- Mg₃ZnS₄ (space group P-43m, #215): GW (G0W0 from PBEsol) threshold energy for strong absorption (10 per micrometer) 5.237 eV, reflectance R at λ = 589 nm 12.15 %, n(589 nm) 2.070, imaginary refractive index (589 nm) 0.000, n(193 nm) 3.006, imaginary refractive index (193 nm) 0.740
- RbKCu₂C₄ (space group P-4m2, #115), (1+1) SL: r²SCAN threshold energy for strong absorption (10 per micrometer) 2.414 eV, reflectance R at λ = 589 nm 18.36 %, n(589 nm) 2.497, imaginary refractive index (589 nm) 0.062, n(193 nm) 1.504, imaginary refractive index (193 nm) 0.455